DFT results

At the HSE06 hybrid DFT level, tungsten at the cadmium position in cubic ordered Mg0.75Cd0.25Te in No. 215 (chemically ordered alloy, elemental reservoirs (Δμ_i = 0 for all species)) (remark: a hybrid suits this metal reservoir poorly; not checked against measurements) shows a formation energy with Fermi level in mid gap of 4.52 eV, a most stable charge with Fermi level in mid gap of 1 e, a formation energy with Fermi level at valence band top (charge +2) of 2.31 eV, a formation energy with Fermi level at valence band top (charge +1) of 3.14 eV, a formation energy with Fermi level at valence band top (charge 0) of 4.54 eV and a formation energy with Fermi level at valence band top (charge -1) of 7.09 eV. According to HSE06 hybrid DFT, Ba on Hf's site in 1T-HfS2 in P-3m1 (with the pure elements as reservoirs) (remark: a hybrid suits this metal reservoir poorly; not checked against measurements) has a formation energy with Fermi level in mid gap of 3.38 eV, a most stable charge with Fermi level in mid gap of 0.00 e, a formation energy with Fermi level at valence band top (charge +2) of 1.97 eV and a formation energy with Fermi level at valence band top (charge 0) of 3.38 eV. According to HSE06 hybrid DFT, calcium at the zirconium position in zircon-type ZrSiO4 (chemical potentials referenced to the elemental phases) (remark: a hybrid suits this metal reservoir poorly; not checked against measurements) has a formation energy with Fermi level in mid gap of 3.66 eV, a most stable charge with Fermi level in mid gap of -2 e, a formation energy with Fermi level at valence band top (charge 0) of 8.19 eV and a formation energy with Fermi level at valence band top (charge -2) of 10.12 eV. According to HSE06 hybrid DFT, copper at the aluminum position in tetragonal ordered Ga0.5Al0.5Sb in No. 115 (chemically ordered alloy, elemental reservoirs (Δμ_i = 0 for all species)) (remark: not checked against measurements) has a formation energy with Fermi level in mid gap of 1.35 eV, a most stable charge with Fermi level in mid gap of -2 e, a formation energy with Fermi level at valence band top (charge -1) of 1.98 eV and a formation energy with Fermi level at valence band top (charge -2) of 2.45 eV. At the r2SCAN with HSE06 band edges level, Pd on Li's site in ferroelectric LiNbO3 in R3c (with the pure elements as reservoirs) (remark: not checked against measurements) shows a formation energy with Fermi level in mid gap of 4.05 eV and a most stable charge with Fermi level in mid gap of 3 e. At the HSE06 hybrid DFT level, scandium at the strontium position in cubic SrTiO3 in No. 221 (chemical potentials referenced to the elemental phases) (remark: a hybrid suits this metal reservoir poorly; not checked against measurements) shows a formation energy with Fermi level in mid gap of -1.20 eV, a most stable charge with Fermi level in mid gap of 1 e and a formation energy with Fermi level at valence band top (charge +1) of -2.87 eV. At the rev-vdW-DF2 with HSE06 band edges level, cerium at the aluminum position in cubic ordered Ga0.25Al0.75P in No. 215 (chemically ordered alloy, elemental reservoirs (Δμ_i = 0 for all species)) (remark: not checked against measurements) shows a formation energy with Fermi level in mid gap of 1.49 eV and a most stable charge with Fermi level in mid gap of 0.00 e. At the rev-vdW-DF2 with HSE06 band edges level, beryllium at the germanium position in rutile GeO2 in No. 136 (chemical potentials referenced to the elemental phases) (remark: not checked against measurements) shows a formation energy with Fermi level in mid gap of 1.14 eV and a most stable charge with Fermi level in mid gap of -2 e.